Calculated properties

Task: estimate the PBEsol result for tetragonal LaCePt8 in P4/mmm (1:1 superlattice).
Answer: elastic Debye temperature θD 168.0 K

Task: estimate the PBEsol result for monoclinic Ir4In3Pb3 in P2/c (2:2 superlattice).
Answer: elastic Debye temperature θD 195.6 K

Q: What does PET-OMat-S (machine-learned potential) give for trigonal VMoC2 in P3m1 (2:2 superlattice)?
A: The elastic Debye temperature θD is 780.3 K.

Task: estimate the PET-OMAD-S (machine-learned potential) result for La2Pt2CuAuZn4 in P-4m2 (1 + 1 superlattice) (remark: doubtful: it relaxed to a cell whose proportions differ from the given one's by over 8%).
Answer: elastic Debye temperature θD 151.6 K

Q: What does PET-OMat-S (machine-learned potential) give for monoclinic Zr6Si2BC in C2/m (1:1 superlattice)?
A: The elastic Debye temperature θD is 453.2 K.

Q: What does MACE-MPA-0 (machine-learned potential) give for rhombohedral Zr3Ta3AlIr in R3 (1:1 superlattice)?
A: The elastic Debye temperature θD is 266.8 K.

Task: estimate the SevenNet-0 (machine-learned potential) result for trigonal ordered Sr0.5Ca0.5AuBi in P3m1 (1:1 superlattice).
Answer: elastic Debye temperature θD 127.8 K

Task: estimate the PET-MAD-S 1.6 (machine-learned potential) result for LaYIr2As2 in Imm2 (1 + 1 superlattice).
Answer: elastic Debye temperature θD 204.3 K

Q: What does PBEsol give for tetragonal Sc2HfTl in P4/mmm?
A: The elastic Debye temperature θD is 263.8 K.

Task: estimate the MACE-MPA-0 (machine-learned potential) result for monoclinic Hf4Co2NiPt in Pm (1:1 superlattice).
Answer: elastic Debye temperature θD 243.7 K

Q: What does SevenNet-0 (machine-learned potential) give for V4W2MnFe in Pmm2?
A: The elastic Debye temperature θD is 212.1 K.

Q: What does PBEsol give for monoclinic Sc3CuPt in P2/m (1:1 superlattice)?
A: The elastic Debye temperature θD is 295.3 K.

Task: estimate the LDA result for trigonal AlAg in P-3m1 (2:2 superlattice).
Answer: elastic Debye temperature θD 261.8 K

Q: What does PET-OMAD-S (machine-learned potential) give for monoclinic ordered IrSi0.5Ge0.5P in Pm (1:1 superlattice)?
A: The elastic Debye temperature θD is 438.6 K.

Task: estimate the N12 result for rhombohedral InBiTeSe in R3m (1:1 superlattice).
Answer: elastic Debye temperature θD 169.5 K

Q: What does r2SCAN give for SrCaO2 in R-3m (2 + 2 superlattice)?
A: The elastic Debye temperature θD is 528.5 K.

Task: estimate the PET-OMat-S (machine-learned potential) result for orthorhombic Ta4ReWCr2 in Pmm2.
Answer: elastic Debye temperature θD 310.2 K

Task: estimate the vdW-DF-cx result for wurtzite gallium mononitride.
Answer: elastic Debye temperature θD 614.1 K
Experiment gives it a Debye temperature of 600 K (wurtzite).

Q: What does PET-OMAD-S (machine-learned potential) give for Ta6AlGa in Amm2 (1 + 1 superlattice)?
A: The elastic Debye temperature θD is 286.7 K.

Task: estimate the EAM (force field) result for orthorhombic Au4TiCu in Amm2 (1:1 superlattice).
Answer: elastic Debye temperature θD 193.2 K

Task: estimate the SevenNet-0 (machine-learned potential) result for Eu2Li2Te2HF in P-4m2 (1 + 1 superlattice).
Answer: elastic Debye temperature θD 222.0 K

Q: What does PBEsol give for tetragonal Ti4NiPt in P4/mmm (1:1 superlattice)?
A: The elastic Debye temperature θD is 390.4 K.

Task: estimate the PET-MAD-S 1.6 (machine-learned potential) result for trigonal InAl2NP2 in P3m1.
Answer: elastic Debye temperature θD 458.0 K

Task: estimate the r2SCAN result for tetragonal MgZnSi in P42/mmc (1:1 superlattice).
Answer: elastic Debye temperature θD 424.3 K